Calculated properties

With r2SCAN+rVV10, we obtain for monoclinic (P21/c) HfO2 with Al on 6.25% of cation sites and H on 3.12% of anion sites (no applied stress, one SQS realization with cell contents Hf30Al2O62H2) an ECN(Al) of 5.3, an average bond distance of Al to its bonded neighbors of 1.935 angstrom, an ECN(Hf) of 6.7, an average bond distance of Hf to its bonded neighbors of 2.119 angstrom, an ECN(O) of 3.4 and an average bond distance of O to its bonded neighbors of 2.109 angstrom.

With r2SCAN+rVV10, we obtain for ZB AlN containing 4.17% lithium and 8.33% silicon (cation basis) (no applied stress, one SQS realization with cell contents Al42Si4Li2N48) an ECN(Al) of 3.9, an average bond distance of Al to its bonded neighbors of 1.884 angstrom, an ECN(Li) of 4.0, an average bond distance of Li to its bonded neighbors of 2.021 angstrom, an ECN(Si) of 3.9 and an average bond distance of Si to its bonded neighbors of 1.772 angstrom.

With r2SCAN+rVV10, we obtain for AlN, layered hexagonal, buckling suppressed by constraint, cation-site dopants Mg (8.33%) and Zr (8.33%) (on a wurtzite-phase (0001) template at 0% epitaxial strain, single quasirandom Al40Mg4Zr4N48 supercell) an ECN(Al) of 3.5, an average bond distance of Al to its bonded neighbors of 1.836 angstrom, an ECN(Mg) of 4.1, an average bond distance of Mg to its bonded neighbors of 1.990 angstrom, an ECN(Zr) of 4.2 and an average bond distance of Zr to its bonded neighbors of 2.024 angstrom.

Calculations on ZB AlN containing 12.5% lithium and 25% silicon (cation basis) (no applied stress, one SQS realization with cell contents Al30Si12Li6N48) with r2SCAN+rVV10 yield an ECN(Al) of 3.8, an average bond distance of Al to its bonded neighbors of 1.875 angstrom, an ECN(Li) of 3.7, an average bond distance of Li to its bonded neighbors of 1.983 angstrom, an ECN(Si) of 3.9 and an average bond distance of Si to its bonded neighbors of 1.763 angstrom.

With r2SCAN+rVV10, we obtain for a zb-AlN supercell with Mg substituted at 18.8% of the cation positions and 6.25% of the N positions emptied to compensate (no applied stress, one SQS realization with cell contents Al39Mg9N45) an ECN(Al) of 3.8, an average bond distance of Al to its bonded neighbors of 1.885 angstrom, an ECN(Mg) of 3.3, an average bond distance of Mg to its bonded neighbors of 2.006 angstrom, an ECN(N) of 3.9 and an average bond distance of N to its bonded neighbors of 1.899 angstrom.